CaMgSiCO6 (R3, no. 146) | HSE (remark: doubtful: it includes the strain energy of another functional's geometry) | ΔE_mix vs. R-3 CaMgC2O6 and R-3 CaMgSi2O6 124.8 meV/atom